Calculated properties

According to r2SCAN with spin–orbit coupling, C16H24Cl4N2Pd [C2] has a valence-band spin splitting of 0.00 meV and a CB spin splitting of 2 meV. According to r2SCAN with spin–orbit coupling, Mg1 Sb4 Se7 [C2/m, no. 12] has a valence-band spin splitting of 0.00 meV, a VB spin-splitting coefficient α of 0.00 eV Å, a CB spin splitting of 0.00 meV and a conduction-band spin-splitting coefficient α of 0.00 eV Å. According to r2SCAN with spin–orbit coupling, Rb2GaB5O10·4H2O [C2221] has a valence-band spin splitting of 0.00 meV and a CB spin splitting of 0.00 meV. According to r2SCAN with spin–orbit coupling, Bi2 Ge1 Se4 [R3̄m, no. 166] has a valence-band spin splitting of 0.00 meV, a VB spin-splitting coefficient α of 0.00 eV Å, a CB spin splitting of 0.00 meV and a conduction-band spin-splitting coefficient α of 0.00 eV Å. At the r2SCAN with spin–orbit coupling level, Ag2 Ba1 Ge1 Se3 Te1 [P1, no. 1] shows a valence-band spin splitting of 15 meV, a VB spin-splitting coefficient α of 0.31 eV Å, a CB spin splitting of 13 meV and a conduction-band spin-splitting coefficient α of 0.33 eV Å. According to r2SCAN with spin–orbit coupling, Ba2RhTaO6 [Fm-3m] has a valence-band spin splitting of 0.00 meV, a VB spin-splitting coefficient α of 0.00 eV Å, a CB spin splitting of 0.00 meV and a conduction-band spin-splitting coefficient α of 0.00 eV Å. According to r2SCAN with spin–orbit coupling, C₇H₇BrN₂O [P2₁, no. 4] has a valence-band spin splitting of 0.00 meV and a CB spin splitting of 0.00 meV. At the r2SCAN with spin–orbit coupling level, C10H16ClN3O3 [P-1] shows a valence-band spin splitting of 0.00 meV, a VB spin-splitting coefficient α of 0.00 eV Å, a CB spin splitting of 0.00 meV and a conduction-band spin-splitting coefficient α of 0.00 eV Å.